{"compound": "clean InP(110) surface after uptake of 12.2 F atoms/nm²", "system": "periodic surface cell, 1.47 nm² in area", "method": "r2SCAN+rVV10", "remark": "a rebuilt layer, which a real surface needn't reach", "mean net atomic charge (Bader) of added F with 1 P neighbours [e]": -0.82, "r(F-P), average bond length for added F atoms bonded to 1 P [Å]": 1.574}
{"compound": "β-Si3N4(0001) with 6.0 OH and 6.0 NH per nm², carrying the product of O-H* + Ru(EtCp)2 → O-Ru(EtCp)* + EtCpH", "system": "reaction Ru(EtCp)* + H2 → RuH(EtCp)* + H* (with that H on an atom that held the fragment), at a gas pressure of 10 Pa, in a 1.50 nm² simulation cell", "method": "transition-state theory on HSE06-D3(BJ)//r2SCAN+rVV10", "remark": "not checked against measurements; includes a rearrangement of the surface; the product can fall back, so it assumes a further step that takes 1 s; the slab has a lower form", "log10 of the net turnover frequency in s⁻¹ at 150 °C, neglecting competing reactions": -10.9, "log10 of the net turnover frequency in s⁻¹ at 250 °C, neglecting competing reactions": -10.9, "log10 of the net turnover frequency in s⁻¹ at 350 °C, neglecting competing reactions": -10.9, "log10 of the net turnover frequency in s⁻¹ at 450 °C, neglecting competing reactions": -11.0}
{"compound": "HfSiO4", "space_group": "I41/amd", "system": "N on O's site next to P on Si's site, charge -2, Cs symmetry", "method": "RPBE at r2SCAN's lattice", "bond length r(P–N) in the defect centre [Å]": 1.571}
{"compound": "bixbyite Y2O3", "system": "F on the O site, charge 0, spin 1/2, about C1 symmetry, nucleus: Y with 5 O at 2.21 to 2.37 Å and 1 F at 2.60 Å, with the most spin", "method": "PBEsol on HSE06 geometries", "remark": "hardly checked against measurements for such a metal; this charge is never the stable one; the orbital term is left out, and may be large; the isotropic part lacks core polarization", "⁸⁹Y isotropic hyperfine coupling constant [MHz]": -67.8, "⁸⁹Y dipolar hyperfine coupling constant T (A∥ = A_iso + 2T) [MHz]": -2.69}
{"compound": "monoclinic Ga2O3", "system": "Ca on the Ga site, octahedral Ga site, -1 charge state", "method": "r2SCAN", "d(Ca–O) for the 5th–6th nearest O atoms [Å]": 2.31, "bond-stretching force constant k between Ca and its 5th through 6th closest O atoms [eV/Å²]": 3.4}
{"compound": "Ru(0001) + (2×2)-O_hcp at θ = 1/4", "system": "aniline adsorbed, 1.01 nm² of surface per supercell", "method": "r2SCAN+rVV10", "closest approach of the molecule's N to any surface Ru atom [Å]": 2.24, "Bader charge of the adsorbate [e]": 0.17}
{"compound": "oxygen interstitial defect in amorphous In-Ga-Zn oxide of metal composition In:Ga:Zn = 1:3:2", "system": "peroxo site, q = 0 geometry: d(O–Ga) = 1.87 Å, d(O–Zn) = 2.05 Å, d(O′–Zn) = 2.07 Å, d(O′–In) = 2.14 Å", "method": "HSE06", "remark": "a learned potential made the glass; not checked against measurements, and a related check on crystals missed; a single hole may be bound too weakly; one site in one model; a lower form of another sort isn't counted", "defect correlation energy U_eff [eV]": -1.20}
{"compound": "isolated ZnO(110) slab of 7 cation planes built from the B1 (Fm-3m) phase", "system": "without adsorbed species", "method": "r2SCAN+rVV10", "remark": "not checked against measurements; it may have no barrier to the lower form; only metastable", "mean cation Bader charge QB in cation layer 1 from the surface, averaged over the upper and lower faces [e]": 1.23, "mean cation Bader charge QB in cation layer 2 from the surface, averaged over the upper and lower faces [e]": 1.30, "mean cation Bader charge QB in cation layer 3 from the surface, averaged over the upper and lower faces [e]": 1.33, "mean cation Bader charge QB in cation layer 4 from the surface, averaged over the upper and lower faces [e]": 1.31}
{"compound": "gaseous Ti(NEtMe)2", "system": "name: bis(ethylmethylamido)titanium", "method": "ωB97M-V//ωB97X-D3(BJ)", "remark": "the singlet is spin-contaminated, so the true gap is probably about twice this", "electronic energy of the singlet state with respect to the triplet state [eV]": 0.27}
{"compound": "single F-for-O substitution in amorphous-phase InGaZnO4", "system": "O site originally coordinated by two Ga (1.85, 1.86 Å) and one Zn (2.11 Å), Fermi level at the CBM, referenced to ½F2 and ½O2", "method": "r2SCAN", "remark": "a learned potential made the glass; not checked against measurements; one site in one model", "energy required to form the defect in charge state +1 [eV]": -1.23}
{"compound": "antipolar orthorhombic (Pbca) ZrO2 with Gd on 12.5% of the cation sites, Ti on 6.25% of the cation sites and compensating vacancies on 3.12% of the O sites", "system": "stress-free, one quasi-random Zr26Gd4Ti2O62 cell", "method": "r2SCAN+rVV10", "average effective coordination number of O": 3.3, "average bond length lav of O [Å]": 2.133}
{"compound": "vacuum-separated ZrO2 (101) slab containing 8 cation planes and constructed from the tetragonal structure (space group P42/nmc)", "system": "orientation given in the axes of a 3.6 × 3.6 × 5.2 Å cell, both faces clean", "method": "r2SCAN+rVV10", "remark": "not checked against measurements; the k-mesh can miss a band edge", "depth of the bulk conduction band minimum below the mean vacuum level of the two faces [eV]": 2.97}
{"compound": "amorphous In-Ga oxide (In:Ga = 3:1)", "system": "In atom (with a share of the trapped electrons; neighbours O at 2.07, 2.09, 2.09 and 2.31 Å; nearest metal Ga at 2.79 Å; 1.86 Å from the defect) at an O vacancy (charge 0; the missing O was bonded to 3 In and 1 Ga; nearest metals Ga at 1.6 Å, In at 1.9 Å, In at 2.4 Å, In at 2.5 Å and In at 3.7 Å)", "method": "LAK ΔSCF on r2SCAN geometries", "remark": "not checked against measurements; a learned potential made the glass", "ΔBE(In 3d) relative to the In mean in the defect-free film [eV]": -0.33}
{"compound": "gas-phase dissociative electron attachment e⁻ + TiCp(OH)3 → Ti(OH)3⁻ + Cp", "method": "PBE0-D3(BJ)//ωB97X-D3(BJ)", "remark": "not checked against measurements", "0 K thermochemical limit for the reaction [eV]": 2.80}
{"compound": "anatase TiO2 supercell of 8 formula units with 1 Gd and 1 Ta substituting for Ti", "system": "lowest in energy of the arrangements tried, cell shape and volume relaxed", "method": "PBEsol", "remark": "the same calculation in r2SCAN+rVV10 missed its lab check; these methods wrongly put other TiO2 phases below rutile", "ΔE_tot w.r.t. the rutile-type phase [meV per formula unit]": -79.8}
{"compound": "H atom transfer from adsorbed SiH2Br2 to the Si-terminated NbSi2(10-12) surface, leaving SiHBr2*", "method": "RPBE//rev-vdW-DF2", "remark": "not checked against measurements", "reaction energy E_rxn, non-interacting separate adsorbates [eV]": -0.41}
{"compound": "bare W(110) surface", "system": "C atom (bonded to H and 2 N, and to W of the surface) of intact adsorbed imidazole, surface concentration Γ = 0.88 nm⁻²", "method": "PBEsol ΔSCF on r2SCAN+rVV10 geometries", "remark": "its lab check passed, but had no case like this", "C 1s core-level binding energy (CLBE, Fermi-level reference, aligned to one measured peak) [eV]": 285.38}
{"compound": "Ge substituting for Ga, with H added, near the a-HfO2/a-InGa3Zn2O8 interface", "system": "z = 3.3 Å into amorphous InGa3Zn2O8, with z = 0 at interface 1", "method": "r2SCAN", "remark": "one site in one model; shallow levels aren't counted; includes a wider rearrangement of the stack", "equilibrium charge state over the entire bandgap of amorphous InGa3Zn2O8 [e]": 2}
{"compound": "near-interfacial V_O defect with one N atom added, a-Al2O3 on a-InGaZnO4", "system": "z = 6.4 Å into amorphous InGaZnO4, with z = 0 at interface 1", "method": "HISS", "remark": "one site in one model; the passivant doesn't stay bonded at the defect; includes a wider rearrangement of the stack; the same calculation in HSE06 missed its lab check", "thermodynamic charge-state transition energy (+4/+3) measured from the valence band top of amorphous InGaZnO4 [eV]": 1.13}
{"compound": "a-SiO2 (4.1 F/nm²)", "system": "C atom (in C4H8O; bonded to H, O and C, and to O of the surface) of reacted butanal (inserted into a surface Si-O bond), surface concentration Γ = 0.69 nm⁻²", "method": "PBEsol ΔSCF on r2SCAN+rVV10 geometries", "remark": "its lab check passed, but had no case like this; one small patch, and a learned potential made the glass; the surface is metastable, as it has a lower form; other products may be lower", "C 1s XPS binding energy referred to the vacuum level of the surface before adsorption and calibrated to a single measured peak [eV]": 294.10}
{"compound": "gas-phase dissociative electron attachment e⁻ + SnCl3(OEt) → SnCl2(OEt) + Cl⁻", "method": "B2GP-PLYP-D3(BJ)//ωB97X-D3(BJ)", "remark": "not checked against measurements", "0 K thermochemical limit for the reaction [eV]": 0.02}
{"compound": "perovskite modification of SrTiO3", "system": "(001) film clamped to the lattice of BaSnO3, space group Ima2, pseudocubic axes a ≤ b, single domain at 0 K and fixed strain", "method": "LDA", "remark": "the same calculation in r2SCAN+rVV10 missed its lab check; the cell is polar, so this may be a frozen ferroelectric's response; omits the quantum motion that keeps real SrTiO3 non-polar", "effective out-of-plane k value over ±1 MV/cm": 34.9, "change in out-of-plane polarization from 0 to 1 MV/cm [μC cm⁻²]": 3.00, "out-of-plane energy storage density at 1 MV/cm [J/cm³]": 1.50}
{"compound": "gaseous Pd(allyl)", "system": "name: (allyl)palladium", "method": "ωB97M-V//ωB97X-D3(BJ)", "C 2p contribution to the orbital occupied by the extra electron in the rearranged anion [%]": 35, "Pd 4d contribution to the orbital occupied by the extra electron in the rearranged anion [%]": 33, "Pd 5s contribution to the orbital occupied by the extra electron in the rearranged anion [%]": 22, "proportion of the rearranged anion's extra-electron orbital not accounted for by shells occupied in the isolated atoms [%]": 8, "RMS radius of the excess-electron orbital in the rearranged anion [Å]": 2.1}
{"compound": "hexagonal ZrB2", "space_group": "P6/mmm", "system": "decohesion between adjacent (0001) planes, structure type: AlB2, bulk layer spacing at the cut: 1.78 Å, terminations of the two faces: Zr/B", "method": "r2SCAN", "remark": "r2SCAN probably overstates the clean faces' magnetism", "largest site magnetic moment with the two halves pulled rigidly apart by 1.9 Å [Bohr magnetons]": 0.15, "largest site magnetic moment with the two halves pulled rigidly apart by 2.6 Å [Bohr magnetons]": 0.36, "largest site magnetic moment with the two halves pulled rigidly apart by 3.6 Å [Bohr magnetons]": 0.39, "largest magnetic moment on any atom after complete rigid separation [Bohr magnetons]": 0.37}